{"compound": "amorphous oxide with a metal composition of In:Ga:Zn = 4:1:1", "system": "In atom (bonded to 6 O; 3.28 Å from the defect) at interstitial H (charge +1; as a hydroxyl; nearest metals In at 2.5 Å, In at 2.5 Å, In at 2.8 Å, In at 3.0 Å and In at 3.3 Å)", "method": "DFT-r2SCAN", "remark": "such values missed their lab check, which had only other elements; a learned potential made the glass", "quadrupole coupling C_Q of ¹¹⁵In [MHz]": -241, "field-gradient asymmetry η": 0.86}
{"compound": "amorphous oxide of In and Zn in the atomic ratio 1:2", "system": "In atom (bonded to 5 O at 2.09 to 2.22 Å) (the lower in coupling of 2 such), defect-free, quenched sample 7", "method": "LAK on r2SCAN geometries", "remark": "such values missed their lab check, which had only other elements; a learned potential made the glass", "quadrupole coupling C_Q of ¹¹⁵In [MHz]": 159}
{"compound": "amorphous oxide of In and Zn in the atomic ratio 2:1", "system": "In atom (with a share of the trapped electrons; neighbours O at 2.13, 2.18, 2.20 and 2.23 Å; nearest metal In at 2.85 Å; 1.86 Å from the defect) at an O vacancy holding one H (charge -1; as H on metal; the missing O was bonded to 3 In; nearest metals In at 1.9 Å, In at 2.0 Å, In at 2.7 Å, Zn at 3.0 Å and Zn at 3.1 Å)", "method": "DFT-r2SCAN", "remark": "such values missed their lab check, which had only other elements; a learned potential made the glass; it may ionize in a larger cell; metals trap two of the electrons, and in HSE06 such forms are almost never as stable as charge +1", "quadrupole coupling C_Q of ¹¹⁵In [MHz]": -166, "field-gradient asymmetry η": 0.11}
{"compound": "amorphous oxide with a metal composition of In:Ga:Zn = 10:1:1", "system": "In atom (bonded to 5 O; 3.86 Å from the defect) at interstitial H (charge -1; as a hydroxyl; nearest metals In at 2.7 Å, In at 2.8 Å, In at 2.8 Å, In at 3.0 Å and In at 3.0 Å)", "method": "DFT-r2SCAN", "remark": "such values missed their lab check, which had only other elements; a learned potential made the glass; metals trap two of the electrons, and in HSE06 such forms are almost never as stable as charge +1; includes a lasting rearrangement of the glass", "quadrupole coupling C_Q of ¹¹⁵In [MHz]": 231, "field-gradient asymmetry η": 0.13}